compound & symmetry & method & result \\
\hline
Ca2AgAuP2 & C2/m & r²SCAN & mean bond length at the Au site for 3-fold coordination 2.473 angstrom; mean bond length at the Ag site for 3-fold coordination 2.482 angstrom \\
RbTlCuAuI4 & C2 & HSE & mean bond length at the Au site for 3-fold coordination 2.661 angstrom; mean bond length at the Cu site for 3-fold coordination 2.587 angstrom \\